{"compound": "amorphous Al2O3 with a surface OH density of 7.2 nm⁻²", "system": "surface Al atom (bonded to 5 O; 1.4 Å below the surface's top heavy atom)", "method": "r²SCAN ΔSCF on r²SCAN+rVV10 geometries", "remark": "one small patch, and a learned potential made the glass; the surface is metastable, as it has a lower form", "core-level Al 2p3/2 binding-energy shift (relative to the substrate's own line) [eV]": 0.20, "initial-state part of the Al 2p3/2 shift (relative to the substrate's own line) [eV]": -0.23, "final-state (screening) part of the Al 2p3/2 shift (relative to the substrate's own line) [eV]": 0.43}